Calculated properties

When PbMn2SnO8 (Cmmm) is calculated with r²SCAN+U, the mean Bader effective charge QB of Pb is 2.25 e, the mean Bader effective charge QB of Mn is 2.06 e, the mean Bader effective charge QB of Sn is 2.62 e and the mean Bader effective charge QB of O is -1.12 e. We ran r²SCAN+U on CoFeF6 (P-1) and found that its site-averaged Co spin moment (incl. induced contributions) is 4 Bohr magnetons and its site-averaged Fe spin moment (incl. induced contributions) is 5 Bohr magnetons. We ran r²SCAN+rVV10 on La2ZnSe4 (Fd-3m) and found that its splitting of the top two valence bands is 0.00 eV. We ran DFT-r2SCAN on La3Pd4Ge2 (C2/m) and found that its zz component of the Ge electric-field-gradient tensor in its principal axis system is -1.20 ×10²¹ V/m², its Ge quadrupolar asymmetry parameter ηQ is 0.75, its magnitude of CQ(Ge) is 5.69 MHz and its highest pure quadrupole resonance frequency of germanium is 0.903 MHz. We ran DFT-r2SCAN on Tl2Zr3OF12 (R-3m) and found that its ab-plane hole mass is 2.6 m_e. We ran r²SCAN+U on CeMn(PO4)2 (P-3m1) and found that its effective density of states at the valence band edge at 300 K is 3.6e+20 cm^-3, its energy offset ΔE to the next same-spin valence band is 0.00 eV and its absolute energy difference between the majority- and minority-spin VBMs is 0.96 eV. When Y2CoNiAl4 (Amm2) is calculated with DFT-r2SCAN, the Y-4d N(EF) per eV per Y atom is 0.80, the Co-3d N(EF) per eV per Co atom is 0.91, the Ni-3d N(EF) per eV per Ni atom is 0.34 and the Al-3p N(EF) per eV per Al atom is 0.38. We ran DFT-r2SCAN on MgPd9Te2 (P4/mmm) and found that its density of states at the Fermi level is 0.68 per eV per atom. We ran DFT-r2SCAN on Rb7Au4H (C2/m) and found that its E_f is -0.2 eV/atom. We ran r²SCAN+rVV10 on Rb2BaU2S7 (I4/mmm) and found that its calculated min. direct gap is 1.20 eV and its calculated band gap with SOC is 0.85 eV. We ran DFT-r2SCAN on Zr2Ti3Sn4 (P21/c) and found that its Fermi-level density of states g(EF) in the presence of SOC is 0.70 per eV per atom. We ran DFT-r2SCAN on YScAg2Ge2 (P3m1) and found that its Ge 4s PDOS per atom integrated over occupied states is 1.5, its occupied Ge 4s band center relative to the Fermi level is -9.26 eV, its Ge 4p PDOS per atom integrated over occupied states is 3.4 and its occupied Ge 4p band center relative to the Fermi level is -3.02 eV. We ran DFT-r2SCAN on Ti8Rh7Al15 (Imm2) and found that its elastic tensor component C44 is 103 GPa, its elastic tensor component C55 is 98.9 GPa and its elastic tensor component C66 is 82.8 GPa. We ran DFT-r2SCAN on Nb2Ru3Ga (Cmmm) and found that its avg. Im ε_inter for λ from 800 to 2500 nm is 28. We ran DFT-r2SCAN on ThPaSbN2 (I4mm) and found that its Pa 5f PDOS per atom integrated over occupied states is 1.6, its normalized first moment of the occupied Pa 5f projected density of states about the VBM is -2.43 eV, its Sb 5s PDOS per atom integrated over occupied states is 1.5, its normalized first moment of the occupied Sb 5s projected density of states about the VBM is -8.90 eV, its Sb 5p PDOS per atom integrated over occupied states is 3.6 and its normalized first moment of the occupied Sb 5p projected density of states about the VBM is -1.88 eV. When Sr5Mg4Al (P4/mmm) is calculated with DFT-r2SCAN, the cell volume per atom is 36 Å3/atom.